First-principles data

compound & space group & system & theory & calculated band-gap energy [eV] \\
\hline
HfAuN (hafnium gold nitride) & Pmmn & (100) slab, t_film = 9.2 Å & HSE06 & 0.0 \\